Ag7Cu2 (space group C2/m), neutral Cu-on-Ag antisite (site 2 of 4), 36-atom cell, Cu-rich by r2SCAN meta-GGA → E_f 0.49 eV
PtNiCu6 (space group C2/m), neutral Pt-on-Cu antisite (PtCu) (next to 8 Cu, 1 Ni and 3 Pt), 32-atom cell, from the pure elements by HSE06 hybrid DFT (remark: doubtful: it includes the strain energy of another functional's geometry) → E_f 0.09 eV
Nb2AuC (space group R-3m), neutral Nb self-interstitial (Nb_i), 28-atom cell, from the pure elements by DFT (PBEsol) → E_f 2.32 eV
Pd8Zn2P (space group P4/mmm), neutral P vacancy defect (VP), 44-atom cell, from the pure elements by GAM (remark: doubtful: it includes the strain energy of another functional's geometry) → E_f 2.89 eV
Ti6CoGa2 (space group P-62m), neutral Ti vacancy defect (VTi) (13-fold site), 27-atom cell, from the pure elements by HSE06 hybrid DFT (remark: doubtful: it includes the strain energy of another functional's geometry) → E_f 2.53 eV
In2Ga4Te5Se, neutral Ga-on-In antisite (next to 1 Ga, 2 Se and 1 Te) in a sheet, 36-atom cell, from the pure elements by r2SCAN meta-GGA → E_f 0.00 eV
RuIn2 (space group P4/mmm), neutral Ru-on-In antisite, 24-atom cell, In-rich by r2SCAN meta-GGA → E_f 2.67 eV
PbPo (space group Fm-3m), neutral Po-on-Pb antisite (PoPb), 32-atom cell, Po-rich by BEEF-vdW (remark: doubtful: it includes the strain energy of another functional's geometry) → E_f 0.43 eV